DFT results

* bare m-HfO2(-111) surface, one impact of a neutral 25 eV C atom, incident at 90° to the surface plane, undeflected path 0.80 Å from O and 1.59 Å from Hf, respectively 1.2 and 1.2 Å beneath the highest host atom, depth positive below that atom, target temperature 0 K: r²SCAN molecular dynamics (remark: one trajectory, not a mean) projectile depth at 17.5 fs 0.69 angstrom, projectile depth at 20.3 fs 1.04 angstrom, projectile depth at 38.9 fs 3.05 angstrom, projectile depth at 73 fs 2.36 angstrom, projectile depth at 109 fs 2.46 angstrom, projectile depth at 203.5 fs 1.79 angstrom
* chlorine-terminated silicon (111) surface with one Cl on each topmost atom, one impact of a neutral 50 eV Ar atom, vertical incidence, aimed 0.1 Å from the highest Si, line passing 0.10 Å from an Cl at z = +2.1 Å and 0.10 Å from an Si at z = 0 (z up from the top), slab 0 K, at the projectile's peak force: r²SCAN molecular dynamics (remark: the slab is thin for this impact; one trajectory, not a mean) instantaneous penetration depth of the projectile from the topmost host atom (negative above it) -3.17 angstrom